When orthorhombic divanadium phosphide(0 1 0) surface (Pnnm, No. 58) is calculated with DFT (r2SCAN), the surface energy per unit area is 2.34 J m⁻².